r²SCAN run on Sr2BiCmO6 in P2_1/c, No. 14 finished: number of electrons in occupied 5f states per curium atom = 7.1, center of gravity of occupied Cm 5f states relative to the valence band edge E_v = -1.02 eV, per-atom electron population of the occupied O(2p) states = 5.0, centroid of the occupied O 2p PDOS (E_VBM = 0) = -2.64 eV
r²SCAN run on BaRh2Zn3 in Cmcm, No. 63 finished: ⟨q_Bader⟩(Ba) = 1.24 e, ⟨q_Bader⟩(Rh) = -0.77 e, ⟨q_Bader⟩(Zn) = 0.10 e